DFT results

When a (11-21) slab of Mg3Mn2Ge2Te7 [P3m1] is calculated with r²SCAN, the specific surface energy is 0.35 J/m^2. When Fe4Al3 [I4/mmm] is calculated with the RPA on formation and cohesion (on r2SCAN's orbitals), the RPA cohesive energy is 3.97 eV atom⁻¹ and the formation energy E_f at the RPA level is -0.18 eV atom⁻¹. When a (100) slab of TcMn2Os [P4/mmm] is calculated with r²SCAN, the specific surface energy is 2.65 J/m^2. We ran r²SCAN on CuMnN [P4/mmm] and found that its largest atom-resolved magnetic moment is 2.99 μ_B, its Js is 0.00 T, its magnitude of the spin polarization at the Fermi level is 0.00 % and its energy advantage of parallel spin alignment over the best alternative arrangement is -38 meV per magnetic atom. We ran r2SCAN+U on LaMnHfO5 [C2] and found that its V/N is 12.1 A^3/atom. We ran r²SCAN on Cu4MoO5 [P2] (treated as non-magnetic) and found that its crystallographic density Dx is 5.47 g/cm3 and its cohesive energy of the solid is 4.65 eV atom⁻¹. We ran r2SCAN+U on MnVO3 [Cmcm] and found that its K0 is 119 GPa. We ran r2SCAN+U on LiZn2CoMn2O8 [P212121] and found that its relative volume increase over the lattice with all lithium extracted is -0.1 %, its V_avg for 100% Li extraction is 4.93 V, its avg. E_bind per Li atom is 4.93 eV, its energy above competing phases after complete Li removal is 89 meV atom⁻¹ and its maximum strain on full Li extraction is 0.1 %. We ran r2SCAN+rVV10 on WMo2O7 [P4/mbm] and found that its crystallographic density Dx is 6.57 g/cm3, its decomposition energy (negative if stable) is 194 meV atom⁻¹, its cohesive energy of the solid is 6.07 eV atom⁻¹ and its DOS at EF is 0.21 per eV per atom. When Nb6Mn6Ge4BSb [P-62m] is calculated with r²SCAN, the largest atom-resolved magnetic moment is 3.05 μ_B, the Js is 0.00 T, the magnitude of the spin polarization at the Fermi level is 0.00 % and the energy advantage of parallel spin alignment over the best alternative arrangement is -22 meV per magnetic atom. We ran r2SCAN+U on CuFeGa4O8 [P-1] and found that its K0 is 188 GPa. We ran r²SCAN on GeMoO5 [Ima2] and found that its V/N is 13.8 A^3/atom. We ran r2SCAN+rVV10 on yttrium oxytelluride [P63/mmc] and found that its ΔHf is -3.22 eV atom⁻¹. We ran r2SCAN+U+rVV10 on PrCu3ScTc3O12 [P2/c] (remark: 4f moments left out) and found that its largest atom-resolved magnetic moment is 1.58 μ_B and its Js is 0.00 T. When a (0001) slab of Rb2HgP [P63/mmc] is calculated with r2SCAN+rVV10, the specific surface energy is 0.24 J/m^2. When SnNbO3 [P-1] (treated as non-magnetic) is calculated with r2SCAN+rVV10, the ΔHf is -2.33 eV atom⁻¹.